Simulation summary

compound; space group; method; closest approach in energy of the top valence band to the next lower band around the VBM [eV]; hole effective mass in the lightest direction [m0]; largest principal effective mass of holes [m0]; splitting between the top two valence bands at the VBM [eV]; mean in-plane effective mass of holes mh* [m0]
tetragonal YOI; P4/nmm, tetragonal; r2SCAN+D4; 0.00; 0.51; 3.67; 0.25; 0.51